Simulation summary

Q: What does r²SCAN give for cubic AuBa2O6Y (Fm-3m) (at 300 K)?
A: The frequency below which heat is carried in 100 nm grains (50%) is 106 cm-1 and the frequency below which heat is carried in 100 nm grains (90%) is 284 cm-1.

Q: What does r²SCAN give for RbLaMo2O8 (P4/nnc) (at 300 K)?
A: The frequency below which heat is carried in 100 nm grains (50%) is 59 cm-1 and the frequency below which heat is carried in 100 nm grains (90%) is 184 cm-1.

Q: What does r²SCAN give for orthorhombic Eu3GaO6 (Cmc21) (at 300 K)?
A: The frequency below which heat is carried in 100 nm grains (50%) is 62 cm-1 and the frequency below which heat is carried in 100 nm grains (90%) is 162 cm-1.

Task: estimate the r²SCAN result for cubic Au3Sb4Tm3 (I-43d) (at 300 K).
Answer: frequency below which heat is carried in 100 nm grains (50%) 31 cm-1 and frequency below which heat is carried in 100 nm grains (90%) 89 cm-1

Q: What does r2SCAN+rVV10 give for hexagonal Mo3Se6Te2W (P-6m2) (at 600 K)?
A: The frequency below which heat is carried in 100 nm grains (50%) is 76 cm-1 and the frequency below which heat is carried in 100 nm grains (90%) is 126 cm-1.

Task: estimate the r2SCAN+U result for Ca5FeO6 (C2/m) (at 600 K).
Answer: frequency below which heat is carried in 100 nm grains (50%) 99 cm-1 and frequency below which heat is carried in 100 nm grains (90%) 374 cm-1

Task: estimate the r²SCAN result for trigonal O6PdPtTe (P-31c) (at 600 K).
Answer: frequency below which heat is carried in 100 nm grains (50%) 83 cm-1 and frequency below which heat is carried in 100 nm grains (90%) 169 cm-1

Q: What does r²SCAN give for cubic O7Sn2Tb2 (Fd-3m) (at 600 K)?
A: The frequency below which heat is carried in 100 nm grains (50%) is 54 cm-1 and the frequency below which heat is carried in 100 nm grains (90%) is 352 cm-1.

Task: estimate the r²SCAN result for alpha-BeO4S (at 600 K).
Answer: frequency below which heat is carried in 100 nm grains (50%) 127 cm-1 and frequency below which heat is carried in 100 nm grains (90%) 309 cm-1

Task: estimate the r2SCAN+U result for orthorhombic F4MnV (Cmmm) (at 300 K).
Answer: frequency below which heat is carried in 100 nm grains (50%) 102 cm-1 and frequency below which heat is carried in 100 nm grains (90%) 226 cm-1

Task: estimate the r²SCAN result for monoclinic F7LaSn (P21/c) (at 300 K).
Answer: frequency below which heat is carried in 100 nm grains (50%) 39 cm-1 and frequency below which heat is carried in 100 nm grains (90%) 232 cm-1

Q: What does r²SCAN give for lithiotantite (LiO8Ta3) (at 300 K)?
A: The frequency below which heat is carried in 100 nm grains (50%) is 58 cm-1 and the frequency below which heat is carried in 100 nm grains (90%) is 156 cm-1.